{"compound": "the gas-phase dissociation MoCl2(NCMe)⁺ (rearranged) → MoCl(NCMe)⁺ + Cl", "system": "NCMe: acetonitrile", "method": "ωB97M-V//ωB97X-D3(BJ)", "remark": "not checked against measurements", "energy of dissociation at 0 K [eV]": 3.49}
{"compound": "gas-phase reaction GaHI⁻ → GaI + H⁻", "method": "ωB97M-V//ωB97X-D3(BJ)", "remark": "not checked against measurements", "energy of dissociation at 0 K [eV]": 2.49}
{"compound": "removal of one neutral chlorine atom from SiCl2Br2⁺ in vacuum to leave SiClBr2⁺", "method": "ωB97M-V//ωB97X-D3(BJ)", "remark": "not checked against measurements", "energy of dissociation at 0 K [eV]": 1.77}
{"compound": "FeCl(CO)3⁻(g) → Fe(CO)3⁻(g) + Cl(g)", "method": "ωB97M-V//ωB97X-D3(BJ)", "remark": "not checked against measurements; a ground state's spin is unsure", "energy of dissociation at 0 K [eV]": 4.79}